Computed values

DFT (r2SCAN) run on Sr2Zr7O16 in R-3, neutral O-site vacancy (V_O) finished: change of the net moment by a vacancy = 0.00 μB
r²SCAN+rVV10 run on Sb3AsTe6(20-3) slab in P2_1/m finished: surface energy = 0.22 J/m²